DFT results

La2Ni2SbP (P-6m2) by WC → density of states N(E) averaged over approximately EF ± 0.4 eV 0.633 states/eV per atom
HfZr2TaSe8 (#10), Sb on the Se site (site 3 of 4), 1 in 16 by HSE06 → density of states N(E) averaged over approximately EF ± 0.4 eV 0.207 states/eV per atom